DFT results

compound, symmetry, system, theory, remark, result
LaSi2, "I4_1/amd, tetragonal", Si_{i}, r2SCAN + transition-state theory with r2SCAN vibrations, this method missed its lab check on diffusion in compounds; a lower path may exist, "log₁₀(Dd / cm² s⁻¹) of the defect itself at 300 °C, perpendicular to the c axis -7.7"
vacant Si site on the Pd/Si-terminated (11-21) facet of Pd2Si (structure type Fe2P), -, surface atoms repositioned to the most stable arrangement identified in the cell of the ideal termination, r2SCAN + transition-state theory with r2SCAN vibrations, "this method missed its lab check on pure metals' adatoms; the vibrations may not be converged with the k-points; may depend on the cell's size; may not be converged with the cell's size; the crystal distorts easily, so it may depend on the cell; may be far off, as the crystal is nearly unstable", "log10 of the in-plane defect diffusivity perpendicular to [11-2] in cm²/s at 300 °C -17.2; log10 surface mass diffusivity δD [cm³/s], stoichiometric crystal, across [11-2], 100 °C -44.9; log10 surface mass diffusivity δD [cm³/s], stoichiometric crystal, across [11-2], 300 °C -32.3; log10 surface mass diffusivity δD [cm³/s], stoichiometric crystal, across [11-2], 400 °C -28.7"
Al3Ta, I4/mmm, "interstitial Ta, D022 structure", PBEsol + transition-state theory with r2SCAN vibrations, the same calculation in r2SCAN missed its lab check on diffusion in compounds; its lowest form is Ta on Al's site plus Al interstitial, base-10 logarithm of the c-axis defect diffusivity in cm²/s at 300 °C -20.8
Si adatom on Ru/Si-terminated Pnma Ru2Si(010), -, "ideal, unreconstructed surface", PBEsol + transition-state theory with r2SCAN vibrations, the same calculation in r2SCAN missed its lab check on pure metals' adatoms; this ideal face wouldn't be stable in equilibrium, log10[Dd (cm²/s)] along [100] at T = 300 °C -7.5